{"formula": "tetragonal ordered Si₀.₇₅Ge₀.₂₅", "sg": "P4̄m2", "xc": "B3LYP", "remark": "doubtful: it includes the strain energy of another functional's geometry", "enthalpy of mixing ΔH_mix with respect to pure Fd3̄m germanium and Fd3̄m silicon [meV per atom]": 14.84}
{"formula": "orthorhombic cadmium tin oxide CdSn₅O₆", "sg": "Pmm2", "case": "neutral oxygen vacancy (site 4 of 4), 24-atom cell", "xc": "r²SCAN+rVV10", "density of states within about 0.4 eV of the Fermi energy [states/eV per atom]": 0.116}
{"formula": "cubic titanium phosphide TiP", "sg": "Fm3̄m", "case": "neutral titanium vacancy, 32-atom cell", "xc": "PBEsol", "density of states within about 0.4 eV of the Fermi energy [states/eV per atom]": 0.565}
{"formula": "rhombohedral hafnium tantalum carbide HfTaC₂", "sg": "R3̄m", "xc": "SCAN", "density of states within about 0.4 eV of the Fermi energy [states/eV per atom]": 0.257}
{"formula": "trigonal C₂SiW", "sg": "P3m1", "case": "nitrogen incorporated on the carbon sublattice (next to 3 Si and 1 W), 1 in 18", "xc": "PBEsol", "substitution energy E_sub [eV]": -1.60}
{"formula": "HfSiN2O", "sg": "Cm", "xc": "PBE", "volume [Å^3/atom]": 14.4}
{"formula": "SbScSeTe₂", "case": "neutral tellurium on the selenium site in a sheet, 35-atom cell, from the pure elements", "xc": "PBEsol", "ΔE_f [eV]": 0.26}
{"formula": "trigonal ordered Ga₀.₅Al₀.₅As₀.₅Sb₀.₅", "sg": "P3m1", "xc": "PBE", "ΔE_f [eV/atom]": -0.22}
{"formula": "orthorhombic ordered Ge₀.₇Sn₀.₁Si₀.₂", "sg": "Imm2", "xc": "PET-OMat-S (machine-learned potential)", "polycrystalline P-wave velocity [km s⁻¹]": 4.913, "isotropic aggregate V_S [km s⁻¹]": 2.972, "Debye temperature Θ_D from the average sound velocity [K]": 337.9}
{"formula": "ScFeO3", "sg": "R32", "case": "Pt substituting for Sc, 1 in 8", "xc": "BLYP", "remark": "not the ground state", "total spin moment per cell [μ_B]": 39, "largest local magnetic moment (spin contribution) [μ_B]": 4.032}
{"formula": "tetragonal lithium silver gallium telluride LiAgGa₂Te₄", "sg": "I4̄", "xc": "PBE0@PBE", "theoretical max. energy gap near E_F [eV]": 2.427, "theoretical occupied-unoccupied gap [eV]": 2.427}
{"formula": "Cd3SSe2", "sg": "Immm", "xc": "LDA", "remark": "doubtful: it includes the strain energy of another functional's geometry", "ΔE_f [eV/atom]": -0.48}
{"formula": "rhombohedral Li₂NbO₆Sb", "sg": "R3", "case": "neutral niobium on the antimony site, 40-atom cell", "xc": "PBE", "theoretical max. energy gap near E_F [eV]": 2.909, "theoretical occupied-unoccupied gap [eV]": 2.909}
{"formula": "orthorhombic ordered W₀.₅Mo₀.₅", "sg": "Imma", "case": "(0 1 0)-oriented surface, 8.9 Å film", "xc": "EAM (force field)", "surface energy per unit area [J m⁻²]": 2.37}
{"formula": "monoclinic CSi₇", "sg": "Cm", "case": "(0 1 0)-oriented surface, 9.1 Å film", "xc": "PW91", "work function Φ [eV]": 4.80}
{"formula": "cubic intermetallic NaTh₃", "sg": "Pm3̄m", "case": "(1 1 1)-oriented surface, 14.3 Å film", "xc": "LDA", "remark": "doubtful: it includes the strain energy of another functional's geometry", "surface energy per unit area [J m⁻²]": 0.97}
{"formula": "orthorhombic CN₂Zr₃", "sg": "Immm", "xc": "WC", "remark": "doubtful: it includes the strain energy of another functional's geometry", "ΔE_f [eV/atom]": -1.65}
{"formula": "thortveitite-type O₇Si₂Y₂", "case": "(1 1 0)-oriented surface, 16.1 Å film", "xc": "LDA", "theoretical energy gap [eV]": 4.16}
{"formula": "HfCoNiSi2", "sg": "C2/m", "case": "Ge substituting for Si (next to 3 Co, 1 Ni and 1 Si), 1 in 12", "xc": "SevenNet-0 (machine-learned potential)", "substitution energy E_sub [eV]": 0.74}
{"formula": "cubic ordered SrTe₀.₇₅S₀.₂₅", "sg": "Pm3̄m", "xc": "r2SCAN", "average electron effective mass [m_0]": 0.37}
{"formula": "tetragonal BGeLiO₄", "sg": "I4̄", "case": "mercury incorporated on the lithium sublattice, under -1.2% of biaxial strain in the (001) plane, 1 in 8", "xc": "r2SCAN", "substitution energy E_sub [eV]": 6.82}
{"formula": "orthorhombic FMnO", "sg": "Pnma", "case": "two-dimensional structure, 2 layers", "xc": "r²SCAN+rVV10", "density of states within about 0.2 eV of the Fermi energy [states/eV per atom]": 0.165, "electron spin polarization in an energy window around E_F [%]": 100, "largest local magnetic moment (spin contribution) [μ_B]": 3.804}
{"formula": "aluminum antimonide AlSb", "case": "(1 1 0)-oriented surface, 15.4 Å film", "xc": "PW91", "remark": "doubtful: it includes the strain energy of another functional's geometry", "surface energy per unit area [J m⁻²]": 0.56}
{"formula": "HfSeTe", "case": "two-dimensional structure", "xc": "PBEsol", "density of states within about 0.4 eV of the Fermi energy [states/eV per atom]": 0.215}